Simulation summary

Crystal & Space group & Functional & Remark & Net magnetic moment [μB per atom] \\
\hline
monoclinic WO2 & P21/c, monoclinic & vdW-DF3-opt2 & - & 0.00 \\
CeAl2 & Fd-3m & PBEsol & - & 0.27 \\
GdAs & Fm-3m & r²SCANh & in its own antiferromagnetic order & 0.00 \\
α′-V2NaO5 & - & PBE+D3 & in its own antiferromagnetic order & 0.00 \\